CoAlNO (space group Pmc2₁, #26) by LAK (remark: not the ground state; doubtful: it includes the strain energy of another functional's geometry) -> ΔEf -1.53 eV atom⁻¹
Ti₄RhCo₃ (space group P4/mmm, #123) by MACE-MPA-0 (machine-learned potential) -> ΔEf -0.48 eV atom⁻¹
MgZrPd₂ (space group Cmmm, #65) by DFT (LDA) (remark: doubtful: it includes the strain energy of another functional's geometry) -> ΔEf -0.69 eV atom⁻¹
MoP₂ (space group C2/m, #12) by RPA@r2SCAN -> ΔEf -0.51 eV atom⁻¹
Co₂Cu₂Ni (space group P-1, #2), P-1 order with 50% unlike pairs by DFT (PBEsol) -> ΔEf 0.11 eV atom⁻¹
SnMn2SeS2 (space group C2/m) by PET-OMat-S (machine-learned potential) (remark: not the ground state) -> ΔEf -0.42 eV atom⁻¹
ordered ZnSn₀.₅Si₀.₅Sb₂ (space group I-4, #82) by hybrid DFT (HSE06) (remark: doubtful: it includes the strain energy of another functional's geometry) -> ΔEf -0.07 eV atom⁻¹
ordered TiSnS₂.₅Se₁.₅ (space group P3m1, #156) by PET-OMat-S+D3(BJ) (machine-learned potential) -> ΔEf -0.85 eV atom⁻¹
BaCdH₄F₈ (space group F222, #22) by LAK (remark: doubtful: it includes the strain energy of another functional's geometry) -> ΔEf -2.47 eV atom⁻¹
Mg₂HfBiO₆ (space group R3, #146) by SevenNet-0 (machine-learned potential) -> ΔEf -2.44 eV atom⁻¹
LaHgGa (space group P6₃/mmc, #194) by DFT (PBEsol) -> ΔEf -0.60 eV atom⁻¹
Sn₂HgS₃ (space group I4/mmm, #139) by hybrid DFT (HSE06) (remark: doubtful: it includes the strain energy of another functional's geometry) -> ΔEf -0.23 eV atom⁻¹
Cd5Li4 (space group I4/mmm) by PET-OMat-S (machine-learned potential) -> ΔEf -0.21 eV atom⁻¹
Ca₂TaPt₄Si₃ (space group P-4m2, #115) by rev-vdW-DF2 -> ΔEf -0.84 eV atom⁻¹
CdGa₃ (space group Cmmm, #65) by DFT (PBEsol) -> ΔEf 0.02 eV atom⁻¹
PbBeSTe (space group I-4m2, #119) by hybrid DFT (HSE06) -> ΔEf -0.14 eV atom⁻¹